{"compound": "Li2Rh3B2", "space_group": "No. 55", "system": "crystal structure from r2SCAN, cell edges c, a, b in order of increasing length", "method": "HSE06 + Boltzmann transport with a constant mean free path", "remark": "the same calculation in r2SCAN missed its lab check; the mean Hall coefficient's sign depends on the scattering that is assumed", "low-field Hall coefficient R0 for H ∥ a at T = 295 K [×10⁻¹⁰ m³/C]": 8.12, "ordinary RH at 295 K (H ∥ b, low-field limit, negative if electron-like) [×10⁻¹⁰ m³/C]": 6.90, "ordinary weak-field Hall coefficient at 295 K with the field along the c axis (negative for electron-like carriers) [×10⁻¹⁰ m³/C]": -14.0, "direction-averaged initial slope dρ_H/dB of the ordinary Hall resistivity at 295 K (negative if electron-like) [×10⁻¹⁰ m³/C]": 0.346}
{"compound": "single phosphorus adatom on a bare TiN(100) surface", "method": "r²SCAN+rVV10", "nearest Ti neighbor distance in the transition-state geometry of the most favorable hop [Å]": 2.48, "saddle-point height over the outermost atom of the clean surface, lowest-energy hopping path [Å]": 2.02, "Bader charge at the saddle point of the lowest-barrier hop [e]": -0.74, "absolute Hirshfeld spin moment of the adatom at the saddle point of the easiest hop [Bohr magnetons]": 0.69}
{"compound": "IrAl", "space_group": "No. 221", "system": "substitutional Mg on the Al sublattice at an anti-phase boundary on (110), R = 1/2[1-11], after in-plane sliding away from the ideal structure", "method": "PBEsol on r²SCAN geometries", "remark": "not checked against measurements; the reference site may not be converged", "E_seg at the site nearest the fault plane, negative for binding [eV]": 0.635, "minimum segregation energy among sites near the fault, negative if attractive [eV]": 0.259}
{"compound": "layer of SiO2 on top of Si3N4", "system": "N atom (bonded to 2 Si at 1.62 to 1.65 Å with an angle of 140°; 3.2 Å from the defect's centre; 2.5 Å into the amorphous Si3N4 from the interface) at a Si dangling bond (backed by two N and one O) (charge -1; 0.2 Å into the amorphous Si3N4 from the interface) in a stack", "method": "HSE06 ΔSCF", "remark": "atoms' shifts narrowly missed their lab check; one small model of the interface", "N 1s binding energy shift relative to the average inside the defect-free amorphous Si3N4 [eV]": -2.38}
{"compound": "AlN (aluminum nitride)", "space_group": "No. 186", "system": "N vacancy at the a-type threading edge dislocation, Burgers vector 1/3⟨11-20⟩, line along [0001], glide plane (1-100), core structure: 4 ring, one defect per 10.0 Å of line", "method": "DFT (r2SCAN)", "remark": "this method missed its lab check in Si; may include the metastable core's own relaxation", "defect–dislocation interaction energy at defect charge q = +1, with attraction counted as positive [eV]": 2.37, "defect–dislocation interaction energy at defect charge q = +3, with attraction counted as positive [eV]": 4.20, "defect–dislocation interaction energy at defect charge q = +2, with attraction counted as positive [eV]": 3.71, "defect–dislocation interaction energy at defect charge q = 0, with attraction counted as positive [eV]": 3.52, "defect–dislocation interaction energy at defect charge q = -1, with attraction counted as positive [eV]": 4.85}
{"compound": "reactant complex of the gas-phase ligand exchange Sn(N(CH3)2)4 + AlH3 → SnH(N(CH3)2)3 + AlH2(N(CH3)2)", "system": "spin singlet", "method": "r²SCAN-D4//ωB97X-D3(BJ)", "remark": "not checked against measurements", "relative enthalpy at 298 K (vs. separated reactants) [kJ/mol]": -149.8}
{"compound": "gaseous GeHF2", "system": "name: difluorogermyl radical", "method": "ωB97M-V//ωB97X-D3(BJ)", "remark": "not checked against measurements", "IP_vert [eV]": 10.19, "adiabatic ionization energy (AIE) [eV]": 8.96, "EA (vertical) [eV]": 1.96, "adiabatic electron affinity Eea [eV]": 2.66, "first VDE of the corresponding monoanion [eV]": 3.10}
{"compound": "the gas-phase addition MoOCl4 + BCl3 → Mo(BCl2O)Cl5", "method": "ωB97M-V//ωB97X-D3(BJ)", "κ_Eck at 100 °C for the highest-lying TS": 1, "κ_Eck at 200 °C for the highest-lying TS": 1, "κ_Eck at 300 °C for the highest-lying TS": 1, "κ_Eck at 400 °C for the highest-lying TS": 1}
{"compound": "silicon (100) surface in the 2×1 reconstruction with one hydrogen atom bonded to each dimer atom", "system": "O atom (in C2H5O; bonded to C, and to Si of the surface) of reacted MeCHO (turned into C2H5O (with H from the slab, on Si)), θ = 0.85 nm⁻²", "method": "HSE06 ΔSCF on r²SCAN+rVV10 geometries", "remark": "not checked against measurements; other products may be lower", "core-level O 1s binding-energy shift (relative to O bonded to C in gaseous MeCHO) [eV]": -2.29}
{"compound": "[Ti(C3H6NO2)(OH)3(H2O)] in water", "system": "distorted octahedral, singlet, ligand bound by 1 amine N and 1 carboxyl O; ligand, in any protonation state: β-alaninate", "method": "B3LYP-D4/C-PCM with no outer waters", "highest harmonic vibrational frequency [cm^-1]": 3832}
{"compound": "gas-phase reaction SiH2F2 → SiHF2 + H", "method": "r²SCAN+rVV10//PBE0-D3(BJ)", "remark": "not checked against measurements", "ΔH_rxn at 298 K [kJ/mol]": 381.9}
{"compound": "second transition state in the aqueous cleavage of the Ti-N bond of Ti(OH)3-NH2 (a cluster model of the oxidised surface of a nitride of Ti) by HO2⁻ (keeping its O-O bond)", "system": "3 further explicit waters, etchant at 1 mol/L, a path on which the metal first binds the new group; at this point: Ti-N breaks", "method": "B3LYP-D4/C-PCM", "internuclear distance of the scissile Ti–N bond to the leaving group [Å]": 3.067, "modulus of the imaginary frequency ωi [cm^-1]": 172}
{"compound": "MoOF4* on Mo(110)", "method": "optB88-vdW//rev-vdW-DF2", "remark": "the same calculation in rev-vdW-DF2 missed its lab check on binding energies", "Gibbs free energy change on adsorption (harmonic) at 200 °C and 10 Pa [eV]": -2.33, "Gibbs free energy change on adsorption (harmonic) at 300 °C and 10 Pa [eV]": -2.06, "Gibbs free energy change on adsorption (harmonic) at 400 °C and 10 Pa [eV]": -1.78}
{"compound": "the Σ73 (830)[001] symmetric tilt grain boundary in fcc Al", "method": "RPBE", "remark": "not checked against measurements", "work of separation of the interface [J/m2]": 1.37}
{"compound": "a free-standing (011) film of 6 cation layers cut from polar orthorhombic (Pca21) Hf0.5Zr0.5O2", "system": "polar axis c, Hf and Zr in alternate planes, with 3 H2O taken up on each face and 1 × (H⁺ taken off on the positive face and H⁺ added on the negative face) per 37 Å² cell", "method": "HSE06 on r²SCAN+rVV10 geometries", "remark": "this method missed its lab check; some molecules are loosely bound and turn easily; sensitive to the arrangement of H; the k-mesh can miss a band edge", "IP (bulk VBM, P⁺ surface) [eV]": 7.23, "ionization energy (IE) from the bulk VBM at the face with negative polarization charge [eV]": 7.45}
{"compound": "the reaction CN* → C* + N* on Si-terminated NbSi2(10-12)", "method": "rev-vdW-DF2", "remark": "this method missed its lab check; the surface itself rearranges; a much lower path may exist", "energy barrier for the surface reaction from the adsorbed initial state [eV]": 1.47}
{"compound": "monoclinic hafnium oxide", "space_group": "No. 14", "system": "W in an interstitial position (W_i), charge +3, spin 1/2, about C1 symmetry, nucleus: O with 1 W at 2.03 Å and 3 Hf at 2.14 to 2.22 Å, 2.03 Å from the atom with the most spin", "method": "hybrid DFT (HSE06)", "oxygen-17 hyperfine interaction tensor eigenvalue closest to zero [MHz]": 2.90, "principal component of A(¹⁷O) with the second-largest magnitude [MHz]": 6.16, "principal component of A(¹⁷O) with the largest absolute value [MHz]": -9.13, "core-polarisation term of the isotropic ¹⁷O HFCC [MHz]": 1.69}
{"compound": "an N dangling bond (backed by three Ga) near the interface of Al2SiO5 on GaN(0001)", "system": "1.1 Å into the GaN from interface 2, the N face, (000-1), of GaN against Al2SiO5, total charge 0, reaction: N• + H2 → N-H + H", "method": "RPBE", "remark": "one path at one site in one model; the start was held apart, and is no minimum; the released atom ends up bonded, not free; not checked against measurements", "ΔE = E_final − E_initial [eV]": -0.69}
{"compound": "gas-phase dissociation ZrCpF3⁻ → ZrF3 + Cp⁻", "method": "ωB97M-V//ωB97X-D3(BJ)", "remark": "not checked against measurements", "dissociation energy (T = 0 K) [eV]": 2.60}
{"compound": "antipolar Pbca phase of ZrO2 with Cd substituted on 3.12% of the cation sites and 1.56% of the O sites vacant for charge compensation", "system": "fully relaxed, single Zr31CdO63 SQS", "method": "r²SCAN+rVV10", "effective coordination number of Cd": 5.8, "average bond distance of Cd to its bonded neighbors [Å]": 2.284, "effective coordination number of Zr": 6.7, "average bond distance of Zr to its bonded neighbors [Å]": 2.146, "effective coordination number of O": 3.4, "average bond distance of O to its bonded neighbors [Å]": 2.146}
{"compound": "gas-phase dissociation GeMe3(dmae)⁺ → GeMe3 + dmae⁺ (rearranged)", "system": "dmae: 2-dimethylaminoethoxo", "method": "ωB97M-V//ωB97X-D3(BJ)", "remark": "not checked against measurements", "dissociation energy (T = 0 K) [eV]": 1.64}
{"compound": "gaseous InH3(NHMe2)", "method": "PBE0-D3(BJ)", "In-H bond length (central atom to ligand) [Å]": 1.740, "In-N bond length (central atom to ligand) [Å]": 2.370, "IAO net atomic charge on the central indium atom [e]": 0.39, "atoms-in-molecules (AIM) charge of the central In atom [e]": 1.12}
{"compound": "amorphous multicomponent oxide with In, Ga and Zn cations in a mole ratio of 5:1:3", "system": "In atom (bonded to 6 O; 3.72 Å from the defect) at an O vacancy (charge 0; the missing O was bonded to 2 In, 1 Ga and 1 Zn; nearest metals In at 1.6 Å, In at 2.0 Å, Zn at 2.5 Å, Ga at 2.8 Å and Zn at 3.6 Å)", "method": "DFT (r2SCAN)", "remark": "not checked against measurements; a learned potential made the glass; with the core hole its sign may differ", "initial-state In 1s core-level binding energy shift relative to the In average in the defect-free film [eV]": -0.29, "initial-state In 1s core-level shift (CLS) from the same atom's binding energy in the pristine structure [eV]": 0.12}
{"compound": "amorphous In-Ga-Zn oxide (In:Ga:Zn = 1:4:1)", "system": "O atom (bonded to 1 In, 1 Ga and 1 Zn; to 1 In, 1 Ga and 2 Zn without the defect; 3.25 Å from the defect) at interstitial H (charge -1; as a hydroxyl; nearest metals Ga at 2.4 Å, Zn at 2.6 Å, In at 2.8 Å, In at 2.9 Å and Ga at 3.2 Å)", "method": "HSE06 on r²SCAN geometries", "remark": "such values missed their lab check; a learned potential made the glass; metals trap two of the electrons, and in HSE06 such forms are almost never as stable as charge +1", "¹⁷O quadrupole coupling constant (C_Q) [MHz]": 5.08}